First-principles data

With DFT-r2SCAN, we obtain for I2 O6 Zn1 (P21) (remark: signs depend on the cell's orientation) a piezoelectric modulus d34 of -34.1 pC/N and a piezoelectric modulus d36 of 3.5 pC/N.
Calculations on Mo1 N1 Na3 O3 (Pmn21) with DFT-r2SCAN (remark: signs depend on the cell's orientation) yield a piezoelectric modulus d15 of 7.0 pC/N, a piezoelectric modulus d24 of 11.2 pC/N, a piezoelectric modulus d31 of 13.8 pC/N, a piezoelectric modulus d32 of 9.4 pC/N and a piezoelectric modulus d33 of -32.2 pC/N.
With DFT-r2SCAN, we obtain for Ba3SrN2F2 (Cm) (remark: signs depend on the cell's orientation) a piezoelectric modulus d11 of 10.1 pC/N, a piezoelectric modulus d12 of -0.8 pC/N, a piezoelectric modulus d13 of -6.0 pC/N, a piezoelectric modulus d15 of -11.4 pC/N, a piezoelectric modulus d24 of -8.2 pC/N and a piezoelectric modulus d26 of 37.5 pC/N.
Calculations on C2 F5 La1 N4 Sr3 (Cm) with DFT-r2SCAN (remark: signs depend on the cell's orientation) yield a piezoelectric modulus d11 of -1.0 pC/N, a piezoelectric modulus d12 of -4.8 pC/N, a piezoelectric modulus d13 of 3.6 pC/N, a piezoelectric modulus d15 of 5.2 pC/N, a piezoelectric modulus d24 of 1.0 pC/N and a piezoelectric modulus d26 of -24.0 pC/N.
Calculations on ordered GeSe0.5S0.5 (Pmc21) with r2SCAN+rVV10 and r2SCAN (remark: signs depend on the cell's orientation) yield a piezoelectric modulus d15 of -2.4 pC/N, a piezoelectric modulus d24 of -0.6 pC/N, a piezoelectric modulus d31 of 2.2 pC/N, a piezoelectric modulus d32 of 0.1 pC/N and a piezoelectric modulus d33 of -11.9 pC/N.
Calculations on In1 Sb1 Se1 (Cm) with r2SCAN+rVV10 and r2SCAN (remark: signs depend on the cell's orientation) yield a piezoelectric modulus d11 of -7.2 pC/N, a piezoelectric modulus d12 of -0.1 pC/N, a piezoelectric modulus d13 of -3.0 pC/N, a piezoelectric modulus d15 of -5.3 pC/N, a piezoelectric modulus d24 of -5.2 pC/N and a piezoelectric modulus d26 of -10.9 pC/N.
With r2SCAN+rVV10 and r2SCAN, we obtain for ordered Mg0.5Zn0.5Te (I-42d) (remark: signs depend on the cell's orientation) a piezoelectric modulus d14 of 2.1 pC/N and a piezoelectric modulus d36 of 2.7 pC/N.
With r2SCAN+U and HSE06, we obtain for NaLaCoWO6 (P21) (remark: signs depend on the cell's orientation) a piezoelectric modulus d34 of -5.3 pC/N and a piezoelectric modulus d36 of -0.4 pC/N.
Calculations on ZnInGaSeS3 (P1) with DFT-r2SCAN (remark: signs depend on the cell's orientation) yield a piezoelectric modulus d11 of 0.6 pC/N, a piezoelectric modulus d12 of -0.3 pC/N, a piezoelectric modulus d13 of 0.1 pC/N, a piezoelectric modulus d14 of -4.4 pC/N, a piezoelectric modulus d15 of 1.8 pC/N and a piezoelectric modulus d16 of -0.1 pC/N.
Calculations on bertrandite Be4Si2O7(OH)2 with DFT-r2SCAN (remark: signs depend on the cell's orientation) yield a piezoelectric modulus d15 of 0.3 pC/N, a piezoelectric modulus d24 of 1.0 pC/N, a piezoelectric modulus d31 of 0.6 pC/N, a piezoelectric modulus d32 of 2.0 pC/N and a piezoelectric modulus d33 of 2.5 pC/N.
With DFT-r2SCAN, we obtain for Ag2 S3 Se1 Si1 Sr1 (P1) (remark: signs depend on the cell's orientation) a piezoelectric modulus d21 of 4.1 pC/N, a piezoelectric modulus d22 of -1.0 pC/N, a piezoelectric modulus d23 of -4.0 pC/N, a piezoelectric modulus d24 of -9.3 pC/N, a piezoelectric modulus d25 of 7.9 pC/N and a piezoelectric modulus d26 of -1.7 pC/N.
Calculations on huntite-type ErAl3(BO3)4 with DFT-r2SCAN (remark: signs depend on the cell's orientation) yield a piezoelectric modulus d11 of 5.3 pC/N and a piezoelectric modulus d14 of -7.9 pC/N.
With r2SCAN+rVV10 and r2SCAN, we obtain for BaSrMgAsP (Cmc21) (remark: signs depend on the cell's orientation) a piezoelectric modulus d15 of 2.2 pC/N, a piezoelectric modulus d24 of 11.2 pC/N, a piezoelectric modulus d31 of 0.8 pC/N, a piezoelectric modulus d32 of 13.5 pC/N and a piezoelectric modulus d33 of -20.9 pC/N.
Calculations on Mg1 O5 Si1 V1 (P1) with r2SCAN+U and HSE06 (remark: signs depend on the cell's orientation) yield a piezoelectric modulus d21 of 0.1 pC/N, a piezoelectric modulus d22 of 2.7 pC/N, a piezoelectric modulus d23 of -1.9 pC/N, a piezoelectric modulus d24 of 1.1 pC/N, a piezoelectric modulus d25 of 0.3 pC/N and a piezoelectric modulus d26 of 7.5 pC/N.
Calculations on Ag1 Cr1 S2 (R3m) with r2SCAN and PBEsol+U (remark: signs depend on the cell's orientation) yield a piezoelectric modulus d15 of -9.5 pC/N, a piezoelectric modulus d22 of -4.0 pC/N, a piezoelectric modulus d31 of 0.6 pC/N and a piezoelectric modulus d33 of -2.4 pC/N.
With r2SCAN+U and HSE06, we obtain for Ba3 Fe2 O9 Y1 (P3m1) (remark: signs depend on the cell's orientation) a piezoelectric modulus d15 of -3.3 pC/N, a piezoelectric modulus d22 of 0.7 pC/N, a piezoelectric modulus d31 of -1.9 pC/N and a piezoelectric modulus d33 of 0.4 pC/N.
Calculations on Mg1 S1 (R3m) with DFT-r2SCAN (remark: signs depend on the cell's orientation) yield a piezoelectric modulus d15 of -9.3 pC/N, a piezoelectric modulus d22 of 0.8 pC/N, a piezoelectric modulus d31 of -4.8 pC/N and a piezoelectric modulus d33 of 10.5 pC/N.
With DFT-r2SCAN, we obtain for Ga4 S7 Sn1 (Pc) (remark: signs depend on the cell's orientation) a piezoelectric modulus d11 of 0.4 pC/N, a piezoelectric modulus d12 of 0.5 pC/N, a piezoelectric modulus d13 of -0.2 pC/N, a piezoelectric modulus d15 of 2.8 pC/N, a piezoelectric modulus d24 of -0.4 pC/N and a piezoelectric modulus d26 of 3.0 pC/N.
With r2SCAN+rVV10 and r2SCAN, we obtain for In3 P1 S3 (Pmn21) (remark: signs depend on the cell's orientation) a piezoelectric modulus d15 of -5.3 pC/N, a piezoelectric modulus d24 of -19.8 pC/N, a piezoelectric modulus d31 of 1.4 pC/N, a piezoelectric modulus d32 of -3.1 pC/N and a piezoelectric modulus d33 of 2.0 pC/N.
With DFT-r2SCAN, we obtain for Mg1 Se3 Zn2 (Cc) (remark: signs depend on the cell's orientation) a piezoelectric modulus d31 of 0.8 pC/N, a piezoelectric modulus d32 of 0.8 pC/N, a piezoelectric modulus d33 of -1.6 pC/N and a piezoelectric modulus d35 of -0.2 pC/N.
Calculations on chalcopyrite AgGaSe2 with DFT-r2SCAN (remark: signs depend on the cell's orientation) yield a piezoelectric modulus d14 of 13.1 pC/N and a piezoelectric modulus d36 of 0.0 pC/N. In the lab, AgGaSe2 (I-42d) shows a piezoelectric coefficient d14 of 9 pC/N (single crystal) and a piezoelectric coefficient d36 of 3.7 pC/N (single crystal).
With r2SCAN and PBEsol+U, we obtain for La6 Mn1 S14 Sn2 (P3) (remark: signs depend on the cell's orientation) a piezoelectric modulus d11 of -0.3 pC/N, a piezoelectric modulus d14 of 0.0 pC/N, a piezoelectric modulus d15 of -2.7 pC/N, a piezoelectric modulus d22 of 0.4 pC/N, a piezoelectric modulus d31 of -19.9 pC/N and a piezoelectric modulus d33 of 46.9 pC/N.
Calculations on Ge1 In1 S4 Y1 (P21) with r2SCAN+rVV10 and r2SCAN (remark: signs depend on the cell's orientation) yield a piezoelectric modulus d14 of 10.8 pC/N, a piezoelectric modulus d16 of 6.0 pC/N, a piezoelectric modulus d21 of 2.2 pC/N, a piezoelectric modulus d22 of -9.2 pC/N, a piezoelectric modulus d23 of -5.4 pC/N and a piezoelectric modulus d25 of 14.0 pC/N.
Calculations on ordered MgTe0.5S0.5 (I-42d) with r2SCAN+rVV10 and r2SCAN (remark: signs depend on the cell's orientation) yield a piezoelectric modulus d14 of -9.8 pC/N and a piezoelectric modulus d36 of -9.2 pC/N.